| Formula | Space group | System | Theory | Remark | Result |
|---|---|---|---|---|---|
| Si (Fd-3m) substitutionally doped with 1.5×10²¹ cm⁻³ Mg (3.12 at.%) | - | neutral dopants in a periodic supercell, undoped r2SCAN lattice parameters, without SOC | TASK on r2SCAN geometries | not checked against measurements; its carriers are neither clearly free nor bound; the valence band edge is ill-defined | calculated mean energy of the in-gap dopant band (VBM = 0) 0.15 eV; calculated lower edge of the in-gap impurity band relative to the VBM -0.16 eV; calculated upper edge of the in-gap impurity band relative to the VBM 0.53 eV; filling factor of the impurity band within the energy gap 38 %; projection of the in-gap impurity band onto the Mg atom 5 %; weight of the in-gap impurity band on the neighbors of Mg 36 % |
| the reaction SiH2I2* → SiHI2* + H* on Ni/Si-terminated NiSi(111) precovered with 7.8 Ni per nm² | - | 1.16 nm² cell | optB88-vdW//rev-vdW-DF2 | the same calculation in rev-vdW-DF2 missed its lab check on clean surfaces' barriers; the surface itself rearranges; an adsorbate has partly split; an adsorbed state may be short-lived; it may split as it lands; the path may rise further; only an estimate, as no saddle converged; further bonds break past the saddle; the top lies below the separated reactants or products | Ea from the adsorbed reactant 0.01 eV |
| ordered PbZr0.5Ti0.5O3 | #160 | Rh at the Pb position (Rh_Pb), Wyckoff 3a site, 9-fold coordinated by O, mean neighbour distance 2.77 Å | DD-RSH-CAM | a further charge may be stable | most positive stable charge state 4 e; q_min (lowest stable charge state) -1 e |
| CoSi2 | Fm-3m | cleavage through a sheet of Fe on Co sites in the (111) plane, fluorite-type structure, 2.05 Fe per nm² or 1 per 4 primitive cells of the plane, neutral cell, cut between atomic planes 1.53 Å apart, with Si outermost on both sides | r2SCAN+rVV10 on r2SCAN geometries | not checked against measurements | E_seg per Fe atom (bulk → relaxed cleavage surface, negative values weaken cohesion) -0.13 eV; relative change in relaxed work of separation with respect to the pure crystal -1.1 %; Griffith work of fracture after relaxation (both fracture surfaces together) 3.80 J m⁻² |
| silicon (100)-(2×1) surface, dimer dangling bonds each saturated by one H | - | reaction Si-H* + Cu(hfac)2 → Si-Cu(hfac)* + Hhfac (ligand exchange on a hydrogen-ended surface), 1.18 nm² slab cell | HSE06-D3(BJ)//r2SCAN+rVV10 | not checked against measurements | overall kinetic barrier for reaction and desorption (largest cumulative climb between any state and a later one) 1.36 eV |
| alpha-Al2O3 | R-3c | Hf on Al's site next to N on O's site, charge -1, spin 1/2, about C1 symmetry, nucleus: O with 3 Al at 1.81 to 1.94 Å and 1 Hf at 2.07 Å, 2.07 Å from the atom with the most spin | DD-PBE0 on HSE06 geometries | - | Fermi contact hyperfine coupling a_iso of ¹⁷O 2.17 MHz; anisotropic part b of the ¹⁷O hyperfine interaction (A∥ = a_iso + 2b) -6.88 MHz; ¹⁷O quadrupole coupling constant 2.13 MHz; net spin within the atom's Voronoi cell 0.077 electrons |
| Si0.5Ge0.5(100), with OH on each dimer's Si and H on its Ge, on alternate sides of the row | - | gain peak (mostly the O-H stretch of hydrogen-bonded OH bonded to Si; the higher in wavenumber of 2 such) in the infrared difference spectrum (after less before, reacting groups only, field normal to the surface, 20 cm-1 line width) of the step O-H* + MoO2Cl2 → O-MoO2Cl* + HCl, 1.2 nm² cell | r2SCAN+rVV10 | one random arrangement of the alloy; the product may have lower forms | band position (harmonic approximation) 3698 cm^-1 |
| 2H-MoS2 (space group P63/mmc) with W replacing 4.17% of the Mo atoms (7.7×10²⁰ cm⁻³) | - | bulk layered compound, periodic impurities in the neutral charge state, lattice vectors from r2SCAN+rVV10 before doping, SOC off | TASK on r2SCAN+rVV10 geometries | not checked against measurements | number of mobile carriers per dopant in the bands of the host 0.00 |
| amorphous InGaZnO4 surface with 6.9 OH groups per nm² | - | band of the Hf-O stretch of O bonded to Hf and two Zn (mixed with the symmetric Zn-O stretch of O bonded to Hf and two Zn; one mode per cell) at the reacting site before the step O-H* + O-HfCl3* → (O)2HfCl2* + HCl (earlier: HfCl4 binds at O-H and loses Cl as HCl), lateral cell size 1.2 nm² | DFT-PBEsol | not checked against measurements; one small patch, and a learned potential made the glass; rough, from few k-points | total in-plane IR intensity per cell (both components added) 240 km/mol |
| baddeleyite (zirconia) | - | Si-Ta pair (Si_Zr–Ta_Zr), charge 0, spin 1/2, about C1 symmetry, nucleus: Zr with 7 O at 2.04 to 2.28 Å, 3.47 Å from the atom with the most spin | DD-PBE0 on HSE06 geometries | this charge is never the stable one | net spin within the atom's Voronoi cell 0.012 electrons |
| Ir in place of one Si atom in the top plane of the Si-terminated NiSi2(111) surface | - | Ir relaxes off the site | rev-vdW-DF2 | - | Δz of Ir from the topmost clean-surface atoms (positive outward) -2.22 Å; Ir displacement from the ideal lattice site 2.22 Å; Ir–Si NN distance 2.49 Å; Ir–Ni NN distance 2.71 Å; Bader effective charge of Ir -1.09 e; maximum displacement of the host atoms 0.25 Å |
| gaseous BH2I | - | name: iodoborane | binary-encounter-Bethe (BEB) theory on G0W0 levels//ωB97X-D3(BJ) | not checked against measurements | incident electron energy at maximum ionization cross section 57 eV |
| beta-silicon carbide | - | Be at the Si position (Be_Si), 3C polytype, charge 0, spin 1, about C2v symmetry | DFT-HSE06 | - | total spin-up minus spin-down population of the Be atoms 0.14 electrons; total spin-up minus spin-down population of the C atoms 1.78 electrons; total spin-up minus spin-down population of the Si atoms 0.08 electrons |
| SiO2/Al0.25Ga0.75N (polar faces) | - | N atom (bonded to 1 Al at 1.87 Å and 3 Ga at 1.92 to 1.95 Å; 3.1 Å from the defect's centre; 3.9 Å into the Al0.25Ga0.75N from the interface at the metal face (0001) of Al0.25Ga0.75N) at a Ga dangling bond (backed by three N) with Si in place of the Ga (charge +1; spin moment 1 μB; 0.8 Å into the Al0.25Ga0.75N from the interface at the metal face (0001) of Al0.25Ga0.75N) in a stack | PBEsol ΔSCF on HSE06 geometries | atoms' shifts narrowly missed their lab check; one small model of the interface | N 1s binding-energy shift excluding final-state screening, vs. the same atom with no defect 0.45 eV; N 1s ΔBE, final-state part (with defect minus without, same atom) 0.01 eV |
| Pd in place of one Rh atom 5.2 Å below the Rh(110) surface | - | - | r2SCAN+rVV10 on rescaled rev-vdW-DF2 geometries | the same calculation in rev-vdW-DF2 missed its lab check on pure metals | formation energy of substitutional Pd on the Rh site (referenced to the elemental solids) 0.29 eV |
| amorphous In-Ga oxide (In:Ga = 3:1) | - | In atom (bonded to 5 O and 1 H; to 6 O without the defect; 1.95 Å from the defect) at an O vacancy holding two H (charge 0; as two H on metals; the missing O was bonded to 3 In and 1 Ga; nearest metals Ga at 2.1 Å, In at 2.2 Å, In at 2.2 Å, In at 2.3 Å and In at 3.6 Å) | LAK on r2SCAN geometries | such values missed their lab check, which had only other elements; a learned potential made the glass | ¹¹⁵In NMR quadrupolar coupling parameter C_Q 91 MHz |
| H atom transfer from adsorbed HCO to the Al-terminated NiAl(100) surface, leaving CO* | - | - | RPBE//rev-vdW-DF2 | not checked against measurements | reaction energy relative to isolated adsorbed species, without coadsorbate interactions 0.67 eV |
| ordered Hf0.5Zr0.5O2 | #4 | Re at the Hf position (Re_Hf), atomically ordered alloy | DD-RSH-CAM | spin-orbit coupling matters here, and is left out; less sure for a partly filled d or f shell | transition level ε(1+/0) measured from the VBM 3.32 eV; transition level ε(1+/0) measured down from the CBM 3.40 eV; transition level ε(0/1−) measured from the VBM 5.10 eV; transition level ε(0/1−) measured down from the CBM 1.62 eV; transition level ε(1−/3−) measured from the VBM 5.52 eV; transition level ε(1−/3−) measured down from the CBM 1.20 eV |
| amorphous gallium zinc oxide with an atomic Ga:Zn ratio of 2:1 | - | Ga atom (bonded to 4 O; 2.91 Å from the defect) at interstitial H (charge -1; as a hydroxyl; nearest metals Ga at 2.3 Å, Zn at 2.5 Å, Ga at 2.7 Å, Zn at 2.8 Å and Ga at 2.9 Å) | HSE06 on r2SCAN geometries | such values missed their lab check; a learned potential made the glass; metals trap two of the electrons | C_Q(⁷¹Ga) -10.9 MHz |
| an isolated pair of neutral Os and Tl atoms | - | lowest electronic state found | scalar-relativistic r2SCAN | - | E(HOMO) at a distance of 1.6 Å -4.72 eV; E(HOMO) at a distance of 1.8 Å -4.62 eV; E(HOMO) at a distance of 2 Å -4.00 eV; E(HOMO) at a distance of 2.2 Å -4.60 eV; E(HOMO) at a distance of 2.4 Å -4.68 eV |
| c-boron nitride | - | C-O pair (C_B–O_N), defect charge +1, point group C3v | RPBE at r2SCAN's lattice | - | average distance between the defect C atom and 3 neighboring N atoms 1.450 Å; average distance between the defect O atom and 3 neighboring B atoms 1.538 Å |
| hydroxylated α-cristobalite SiO2(101) (single silanols, 4.9 OH/nm²) | - | band of the O-H stretch of OH bonded to Si (one mode per cell) at the reacting site before the step In-O-H* + HfCl4 → In-O-HfCl3* + HCl (earlier: InMe3 binds at O-H and loses Me as CH4, then H2O replaces the grafted group's Me with OH, releasing CH4 (twice)), lateral cell size 1.6 nm² | DFT-PBEsol | such values missed their lab check in r2SCAN+rVV10 | band position (harmonic approximation) 3605 cm^-1 |
| polar orthorhombic (Pca21) HfO2 with Gd on 12.5% of the cation sites and compensating vacancies on 3.12% of the O sites | - | clamped to the polar phase's (001) plane at 0% biaxial strain, in its own lowest orientation, one quasi-random Hf28Gd4O62 cell | r2SCAN+rVV10 | - | cell volume per cation 34.07 Å^3; mean biaxial stress (tension positive) 0.0 GPa |
| protonolysis reaction MoO2F2(g) + H2O2(g) → MoO2(OOH)F(g) + HF(g) | - | - | PW6B95-D3(BJ)//ωB97X-D3(BJ) | the same calculation in ωB97M-V missed its lab check on transition metals' reaction enthalpies | reaction enthalpy ΔHr (298 K) 10.8 kJ mol⁻¹ |